SnSiO4 (P21) by rSCAN (remark: doubtful) -> hole mass (harmonic mean over directions) 5.585 m_e
Na2Zn2SiSe (P4mm, No. 99), -3% (001) biaxial strain by PET-OMAD-S (machine-learned potential) -> volume 19.6 Å³ per atom
In2GaP2Bi (P3m1) by DFT (LDA) -> bulk modulus 61 GPa
Ga2AlP2As (P3m1, No. 156), -2.4% (0001) biaxial strain by DFT-PBE -> lattice constant a 3.852 Å, lattice constant c 19.56 Å, density 4.007 g/cm³, mean distance to the nearest neighbour 2.376 Å, shortest distance from Al to its first shell of neighbours 2.367 Å, longest distance from Al to its first shell of neighbours 2.471 Å